{"compound": "Ag2BeS4Si", "space_group": "I-42m", "method": "r²SCAN", "formation energy [eV per atom]": -0.62}
{"compound": "AlAsS4", "space_group": "I-4", "method": "r²SCAN", "volume [Å³ per atom]": 24.1}
{"compound": "TiHfPtSe6 (titanium hafnium platinum selenide)", "space_group": "P312", "method": "rVV10", "calculated smallest direct gap [eV]": 0.545}
{"compound": "intermetallic Rh5Ni", "space_group": "P4/mmm", "system": "-1% [001] uniaxial strain", "method": "r²SCAN", "volume [Å³ per atom]": 13.2}
{"compound": "AgLiO4S", "space_group": "I-4", "method": "r²SCAN+D3(BJ)", "remark": "without LO-TO splitting", "highest zone-center phonon frequency [cm⁻¹]": 1097}
{"compound": "Au4BiIn2Sb2Sn3", "space_group": "I-42m", "method": "GGA-PBEsol", "density of states within about 0.4 eV of the Fermi level [states/eV per atom]": 0.430}
{"compound": "BaSr2CaTe4", "space_group": "P2/m", "method": "MN15", "calculated smallest direct gap [eV]": 3.434}
{"compound": "Ca4FeN2NiPt2", "space_group": "I4/mmm", "system": "biaxially strained by -1.6% in the (001) plane", "method": "r²SCAN", "strain normal to the (001) plane [%]": 1.077}
{"compound": "intermetallic WFe3", "space_group": "Pm-3m", "method": "r²SCAN+SOC", "density of states within about 0.2 eV of the Fermi level [states/eV per atom]": 0.556, "largest spin moment on one atom [μB]": 1.683, "largest orbital moment on one atom, in size [μB]": 0.051}
{"compound": "Al2BInN4", "space_group": "P-42m", "method": "r²SCAN50", "calculated smallest direct gap [eV]": 6.251}
{"compound": "Cs2ZrBr5I", "space_group": "I4mm", "system": "-1.6% biaxial strain in the (100) plane", "method": "SevenNet-l3i5 (machine-learned potential)", "volume [Å³ per atom]": 40.2}
{"compound": "VTlF3 (vanadium thallium fluoride)", "space_group": "Pm-3m", "method": "PBEsol+U", "largest spin moment on one atom [μB]": 2.465, "shear modulus (Hill average) [GPa]": 29.23, "Young's modulus (Hill average) [GPa]": 78.26, "highest zone-centre vibration of the computed cell [cm⁻¹]": 507.5, "Poisson's ratio (Hill average)": 0.339, "longitudinal speed of sound in a polycrystal [km/s]": 4.105}
{"compound": "Rb2TlInO4", "space_group": "P2/m", "method": "HSE", "calculated band gap [eV]": 2.48}
{"compound": "LaLu5Bi2O6", "space_group": "Cm", "method": "GGA-PBEsol", "formation energy [eV per atom]": -2.76}
{"compound": "AlAsGa3N3", "space_group": "Cm", "system": "in the AlGa3N3P lattice", "method": "SevenNet-0 (machine-learned potential)", "lowest optical phonon at the zone centre (negative if imaginary) [cm⁻¹]": 66.14}
{"compound": "intermetallic CoNi3Cu2", "space_group": "P3m1", "method": "HSEsol", "calculated band gap [eV]": 0.00}
{"compound": "Nb2Ga", "space_group": "P-62m", "method": "WC", "remark": "doubtful: it includes the strain energy of another functional's geometry", "formation energy [eV per atom]": -0.20}
{"compound": "intermetallic BaSr2Ca3Mg6", "space_group": "C2/m", "method": "r²SCAN", "density of states within about 0.4 eV of the Fermi level [states/eV per atom]": 0.829, "shear modulus (Hill average) [GPa]": 13.10, "Young's modulus (Hill average) [GPa]": 32.74, "highest zone-centre vibration of the computed cell [cm⁻¹]": 188.8, "energy of mixing from BaCaMg2 and SrCaMg2 in the P4/mmm structure [meV/atom]": 2.274, "Poisson's ratio (Hill average)": 0.249}
{"compound": "intermetallic VPd2", "space_group": "Immm", "system": "-2.4% [001] uniaxial strain", "method": "rev-vdW-DF2", "density of states within about 0.2 eV of the Fermi level [states/eV per atom]": 0.846, "mean Fermi velocity [10⁵ m/s]": 4.035, "energy relative to the unstrained cell [meV/atom]": 5.550, "uniaxial stress, positive in tension [GPa]": -5.392}
{"compound": "ordered Cs1.5Na0.5WO4", "space_group": "P-3m1", "method": "PET-OMAD-S (machine-learned potential)", "bulk modulus [GPa]": 25}
{"compound": "NaKS", "space_group": "P4/nmm", "method": "mBEEF", "remark": "doubtful", "hole mass (harmonic mean over directions) [m_e]": 1.932}
{"compound": "intermetallic Li5Ga4", "space_group": "P-3m1", "method": "r²SCAN", "formation energy [eV per atom]": -0.37}
{"compound": "AlBi4In4P", "space_group": "I-4m2", "method": "HSE", "remark": "doubtful: it includes the strain energy of another functional's geometry", "formation energy [eV per atom]": -0.07}
{"compound": "ClF3Li2Pd", "space_group": "Amm2", "method": "r²SCAN+D3(BJ)-ATM", "remark": "doubtful", "hole mass (harmonic mean over directions) [m_e]": 1.015}